Calculated properties

- monoclinic Ga3PTe3 (Cm, monoclinic): HSEsol calculated bandgap energy 0.4 eV
- RbFeBrCl2 (Ibam): r2SCAN meta-GGA calculated bandgap energy 0.9 eV
- orthorhombic ordered Cs0.75Li0.25Pb (Cmcm, orthorhombic): GGA-PBE calculated bandgap energy 0.5 eV
- cubic TcO3 (Pm-3m, cubic): r2SCAN meta-GGA calculated bandgap energy 0.0 eV
- monoclinic Eu2ScTaO6 (P21/c, monoclinic): GGA-PBE calculated bandgap energy 0.2 eV
- tetragonal ZnMnN2 (I-42d, tetragonal): r2SCAN meta-GGA calculated bandgap energy 0.0 eV
- monoclinic LaTiOsO6 (C2/m, monoclinic): r2SCAN meta-GGA calculated bandgap energy 0.8 eV
- monoclinic Pb(OH)2 (Cc, monoclinic): r2SCAN+rVV10 calculated bandgap energy 2.8 eV
- Mg2Be5Se2I10 (P1): HSE06 hybrid DFT calculated bandgap energy 4.3 eV
- tetragonal K3V(O2)4 (I-42m, tetragonal): HSE06 hybrid DFT calculated bandgap energy 3.1 eV
- rocksalt NpSb: GGA-PBE calculated bandgap energy 0.0 eV
- triclinic Be4Cl3F5 (P1, triclinic): HSE06 hybrid DFT calculated bandgap energy 7.7 eV